Simulation summary

1T-tantalum disulfide, +3.6% [11-20] uniaxial strain by LDA -> density of electronic states g(E) within roughly 0.2 eV on either side of the Fermi level 0.510 states/eV per atom, ⟨vF⟩ 5.291 10⁵ m/s, total energy per atom referenced to zero strain 11.55 meV/atom, σ (uniaxial, tension positive) 5.541 GPa